First-principles data

formula, case, method, remark, result
ZrO2:Al (6.25 cat%) in the monoclinic P21/c phase with compensating V_O on 1.56% of sites, "Zr30Al2O63 SQS supercell, one configuration, matched to the polar phase's (001) plane at -2% biaxial strain, own lowest-energy orientation", r2SCAN+rVV10, -, ⟨Z*⟩ of Al 3.38 e; ⟨Z*⟩ of Zr 5.26 e; ⟨Z*⟩ of O -2.61 e
amorphous phase of InGaZnO4 (3 K/ps quench), "Zn atom (neighbours O at 1.92, 1.96, 1.99 and 2.20 Å; H at 1.68 Å; nearest metal Ga at 2.99 Å; 1.68 Å from the defect) at interstitial H (charge 0; as H on metal; nearest metals Zn at 1.7 Å, Ga at 2.1 Å, Ga at 2.6 Å, In at 2.9 Å and In at 3.3 Å)", r2SCAN, a learned potential made the glass; the structure isn't a minimum in HSE06; the isotropic part lacks core polarization; this form is never the stable one in HSE06, zinc-67 isotropic hyperfine constant -63.5 MHz; principal ⁶⁷Zn hyperfine coupling constant of smallest magnitude -44.8 MHz; ⁶⁷Zn hyperfine coupling Ayy (intermediate-magnitude principal value) -59.0 MHz; zinc-67 principal hyperfine parameter A of largest magnitude -86.6 MHz
SiHI adsorbed on C49 TiSi2(021) with Si termination (a < c < b setting), -, rev-vdW-DF2, -, net atoms-in-molecules (AIM) charge of the adsorbate -0.06 e; adsorption-induced work function change at a coverage of one adsorbate per 1.36 nm² -0.02 eV; largest harmonic frequency of the adsorbed species 2100 cm⁻¹
gas-phase dissociative ionization e⁻ + AcOtBu → (CH3)3COCO⁺ (as loosely held pieces) + CH3 + 2 e⁻, parent molecule: tert-butyl acetate, B2GP-PLYP-D3(BJ)//ωB97X-D3(BJ), this method's mean absolute error is over its lab check's limit, thermochemical threshold at 0 K 9.43 eV